Computed values

ordered Al0.5Ga0.5P (P3m1), neutral Ga vacancy (site 2 of 2), 32-atom supercell, referenced to the pure elements by PBE (remark: doubtful) -> defect formation energy 4.1 eV
ordered HgS0.5Se0.5 (0 1 0) (Cm), 8.5 Å thick film by PBE (remark: doubtful: it includes the strain energy of another functional's geometry) -> E_surf 0.1 J m⁻²
ordered In0.6Ga0.4P0.2As0.8 (Cm), neutral As vacancy (next to 3 Ga and 1 In), 30-atom simulation cell by PBEsol (remark: doubtful) -> total spin moment m_s of the cell 0.270 μ_B, largest single-site spin moment (m_max) 0.026 μ_B
ordered Cd0.5Hg0.5Te (1 1 0) (Pmc2_1), 8.0 Å thick film by PBEsol -> E_surf 0.2 J m⁻²